Computed values

[DFT-r2SCAN] CoP₂ (cobalt diphosphide) (space group P2₁/c): ΔH_f = -0.51 eV per atom
[revPBE+D3] MnSO4 (space group Cmcm) (remark: D3 may have made this false): ΔH_f = -1.43 eV per atom; vs experiment: formation enthalpy -1065.3 kJ/mol (298 K)
[BEEF-vdW] TiBr4 (space group Pa-3): ΔH_f = -1.27 eV per atom; vs experiment: formation enthalpy -620 kJ/mol
[DFT-PBEsol] chalcopyrite zinc silicon arsenide: ΔH_f = -0.17 eV per atom; vs experiment: formation enthalpy -92.9 kJ/mol